First-principles data

| formula | theory | result |
|---|---|---|
| I4/mmm OsAl2(001) on I-42d MgSiAs2(110) | r2SCAN+rVV10 with HSE06 band edges | ΔEv (OsAl2 relative to MgSiAs2) 0.57 eV; ΔEc (OsAl2 relative to MgSiAs2) -0.15 eV |
| P42/nmc ZrO2(100) covered by F-43m CdTe(110) | r2SCAN+rVV10 with HSE06 band edges | ΔEv (CdTe relative to ZrO2) 2.71 eV; ΔEc (CdTe relative to ZrO2) -1.69 eV |